We ran r2SCAN-L on Heᵢ⁰ in trigonal PbCoRuO₆ (space group P312) (27-atom cell, μi = μi(pure element)) (remark: doubtful: it includes the strain energy of another functional's geometry) and found that its formation energy is 0.85 eV.

When a (100)-oriented tetragonal EuFCl surface (space group P4/nmm) (10.1 Å thin film) is calculated with HSEsol, the conduction band minimum below the vacuum level is 1.25 eV.

We ran rev-vdW-DF2 on triclinic Ta₂SnTe₆ (space group P1̄) and found that its electronic density of states near the Fermi level (within about 0.4 eV) is 0.532 states/eV per atom.

When a (112̄0)-oriented rhombohedral Au₂Pd surface (space group R3̄m) (8.5 Å thin film) is calculated with r²SCAN, the electronic density of states near the Fermi level (within about 0.2 eV) is 0.485 states/eV per atom.

We ran rVV10 on V_Se⁰ (site 4 of 8) in monoclinic Mo₂WNbSe₈ (space group Cm) (24 atoms per supercell) and found that its electronic density of states near the Fermi level (within about 0.4 eV) is 0.456 states/eV per atom.

We ran r²SCAN on a (100)-oriented monoclinic InAg₂Sr₂ surface (space group C2/c) (15.4 Å thin film) and found that its electronic density of states near the Fermi level (within about 0.2 eV) is 0.574 states/eV per atom.

When S_Se⁰ (site 3 of 3) in hexagonal ordered NbS₀.₅Se₁.₅ (space group P6̄m2) (36-atom cell, μi = μi(pure element)) is calculated with r2SCAN+D3(BJ), the formation energy is -0.47 eV.

We ran PBEsol on Ag2Al2S3O (space group C2) and found that its volume is 19.8 Å³/atom.

We ran vdW-DF-cx on Se substituting for O in IrO2 (space group Pa-3) (1 in 16) (remark: doubtful: it includes the strain energy of another functional's geometry) and found that its substitution energy is 3.60 eV.

We ran r²SCAN on Al_V in orthorhombic VTiO₄ (space group Pca2₁) (1 in every 8 substituted) (remark: doubtful: the cell isn't fully relaxed) and found that its net magnetic moment of the simulation cell (spin only) is 6 μ_B and its largest single-site spin moment (m_max) is 0.806 μ_B.

We ran r²SCAN on orthorhombic Ni₂NbTaSi₂ (space group Pmn2₁) and found that its ΔEf is -0.74 eV atom⁻¹.

We ran PBEsol on a (101̄0)-oriented hexagonal GaScMg surface (space group P6₃/mmc) (16.4 Å thin film) and found that its specific surface energy is 1.70 J m-2.

When monoclinic ordered WGe₀.₅Si₁.₅ (space group P2₁/m) is calculated with r²SCAN, the shortest interatomic contact is 2.565 Å.

We ran HSE06 on triclinic MgSnPb₂Te₄ (space group P1̄) and found that its volume is 31.8 Å³/atom.

We ran EAM (force field) on CoPt2Pd (space group R-3m) and found that its compression modulus is 254 GPa.

When N_C (site 1 of 2) in monoclinic ordered Ge₀.₅Si₅.₅C (space group Cm) (1 in every 6 substituted) is calculated with LDA, the electronic density of states near the Fermi level (within about 0.4 eV) is 0.086 states/eV per atom.

We ran r²SCAN on a neutral In-on-La antisite in LaAuIn5 (space group P4/mmm) (28-atom cell, from the pure elements) and found that its formation energy is 2.83 eV.

We ran PET-MAD-S 1.6 (machine-learned potential) on rhombohedral Pd₃IrAs₈ (space group R3̄) and found that its lowest ω_opt(Γ) (< 0 if imaginary) is 93.46 cm^-1.

When a neutral Cu vacancy in TiIrCuAl (space group F-43m) (32-atom cell, from the pure elements) is calculated with PBEsol, the formation energy is 0.46 eV.

When a (001)-oriented cubic GaPtBa surface (space group P2₁3) (6.8 Å thin film) is calculated with r²SCAN, the electronic density of states near the Fermi level (within about 0.2 eV) is 0.386 states/eV per atom.

When tetragonal HgCd₂S₂Te (space group I4̄m2) is calculated with GW (G₀W₀@HSE06), the calculated max. energy gap near EF is 0.970 eV and the calculated highest occupied to lowest unoccupied eigenvalue gap is 0.970 eV.

When Ni_Zn in chalcopyrite zinc tin arsenide (space group I4̄2d) (1 in every 8 substituted) is calculated with SevenNet-0 (machine-learned potential), the substitution energy is 0.81 eV.

When a two-dimensional (2D) nanosheet of monoclinic SbSe₂ (space group C2/m) (2-layer-thick film) is calculated with HSE06+D3, the calculated bandgap is 1.48 eV.

We ran PBEsol on Cd4ZnS5 (space group Imm2) (remark: without LO-TO splitting) and found that its highest Γ-point phonon frequency is 310 cm^-1.

We ran SOGGA on Nᵢ⁰ in tetragonal GaCuPd₆ (space group P4/mmm) (32-atom cell, μi = μi(pure element)) (remark: doubtful: it includes the strain energy of another functional's geometry) and found that its formation energy is 1.47 eV.

We ran PBEsol on tetragonal IrMnTi₄ (space group P4/mmm) and found that its volume is 14.4 Å³/atom.

When the (11-20) surface of LuPtP (space group P-6m2) (6.1 Å film) is calculated with HSE12s+SOC (remark: doubtful: it includes the strain energy of another functional's geometry), the specific surface energy is 1.57 J m-2.

When Ir_W (12-fold site) in A15 tungsten (1 in every 32 substituted) is calculated with SG4, the electronic density of states near the Fermi level (within about 0.4 eV) is 0.492 states/eV per atom.

We ran PBEsol on monoclinic BiMg₂Sr₄P₃ (space group Cm) and found that its orientationally averaged effective hole mass (harmonic average) is 0.320 m₀, its G_Hill is 26.12 GPa, its Hill-averaged Young's modulus is 65.14 GPa, its highest Γ-point phonon frequency of the simulation cell is 316.1 cm^-1, its ΔE_mix vs. Cmc21 Sr₂MgBi₂ and Cmc21 Sr₂MgP₂ is 18.73 meV atom⁻¹ and its VRH Poisson's ratio is 0.247.

We ran HSE12 on Ti2TeSe6 (space group C2/m) and found that its calculated minimum direct band gap is 0.893 eV.

When a (001) film of La3Pt3P2 (about 8 Å thick (on the ordered crystal's own axes), with Pd for the outermost Pt) is calculated with PBEsol, the work function φ is 3.63 eV.

We ran r²SCAN on Li substituting for Ge in Zr3GeO8 (space group I-42m) (1 in 4) and found that its net magnetic moment of the simulation cell (spin only) is 3 μ_B and its largest single-site spin moment (m_max) is 0.479 μ_B.